Mg(VO)2(PO4)2 (P21/c) / r2SCAN+U / modulus of rigidity (G) 60.0 GPa / elastic modulus (E) 151 GPa / Poisson ratio 0.26 / density 3.39 g cm⁻³ / modulus of hydrostatic compression 98.8 GPa / elastic anisotropy index Aᵁ 0.60
Li4CoCl6 (Cc) / r2SCAN+U / first-neighbor distance r(Co–Cl) 2.26 Å / first-neighbor distance r(Li–Cl) 2.39 Å
Ba2Ge2Si (C2/m) / DFT (r2SCAN) / Si 3p electron count per atom (filled states) 3.1 / silicon 3p band centre (filled states only, Fermi level at zero) -3.16 eV
orthorhombic NbFePd4 (Cmmm) / DFT (r2SCAN) / relative change in magnetic moment per unit volumetric strain, (dM/M)/(dV/V) 0.58 / modulus of hydrostatic compression 180 GPa
tetragonal Zr2CrPt9 (P4/mmm) / DFT (r2SCAN) / magnitude of the spin contribution to the chromium magnetic moment in the presence of SOC 3.35 μ_B / total spin magnetic moment with spin-orbit coupling 3.32 μB per formula unit
AgCu2PuCl8 (P-1) / r2SCAN+rVV10 / effective density of states in the valence band at 300 K 4.1e+20 cm⁻³ / energy separation to the next valence band of the same spin 0.00 eV / magnitude of the VBM offset between spin channels 0.09 eV
triclinic C2H4N8O6 (P-1) / r2SCAN+SOC / spin splitting ΔE_VB 0.00 meV / valence-band spin-splitting coefficient α 0.00 eV Å / spin-splitting energy ΔE (CB) 0.00 meV / spin-splitting coefficient α for conduction electrons 0.00 eV Å
triclinic Sr2LaWO6 (P-1) / r2SCAN+U / dE_g/dP -25.8 meV/GPa / theoretical hydrostatic deformation potential of the gap (dE_g/dlnV) 3.33 eV / theoretical change in the smallest direct energy gap per unit volumetric strain 2.38 eV / relative change in magnetic moment per unit volumetric strain, (dM/M)/(dV/V) 0.23 / modulus of hydrostatic compression 129 GPa
tetragonal Ni2PdSe2 (I4/mmm) / DFT (r2SCAN) / average atomic basin volume of nickel from Bader analysis 11.1 Å³ / average atomic basin volume of palladium from Bader analysis 17.2 Å³ / average atomic basin volume of selenium from Bader analysis 19.5 Å³
Y2MgRh4Ge3 (P-4m2) / DFT (r2SCAN) / average atomic basin volume of yttrium from Bader analysis 15.5 Å³ / average atomic basin volume of magnesium from Bader analysis 5.7 Å³ / average atomic basin volume of rhodium from Bader analysis 22.1 Å³ / average atomic basin volume of germanium from Bader analysis 17.5 Å³
Ga5I4Br (I4) / r2SCAN+rVV10 shifted to the HSE06 gap / n_o(589 nm) 3.28 / refractive index n in the crystallographic c direction at λ = 589 nm 3.27
BP2H5 (P1) / r2SCAN+rVV10 / first-neighbor distance r(B–H) 1.21 Å / first-neighbor distance r(P–H) 1.41 Å
hexagonal Rb2PaSi3O9 (P63/m) / DFT (r2SCAN) / energy above the convex hull 0.0 meV per atom / E_coh 6.22 eV per atom / density 4.33 g cm⁻³ / formation energy with SOC -3.058 eV per atom
tetragonal GdCo2Si2 (I4/mmm) / DFT (r2SCAN) / reflectivity (450 nm) 43 % / reflectivity (550 nm) 44 % / reflectivity (633 nm) 46 % / reflectivity (650 nm) 48 %
tetragonal SrZn2GaSi (I4mm) / DFT (r2SCAN) / average volume per atom 19.4 Å³/atom
monoclinic PdCuAg (C2/m) / DFT (r2SCAN) / imaginary part of the interband dielectric function at 3 eV 9.1 / imaginary part of the interband dielectric function at 5 eV 4.6